First-principles data

Ti2HgI2Br2 in C2/m, #12 / revTPSS (remark: doubtful: it includes the strain energy of another functional's geometry) / energy of mixing from Ti2HgBr4 and Ti2HgI4 in the C2/m structure 7.407 meV/atom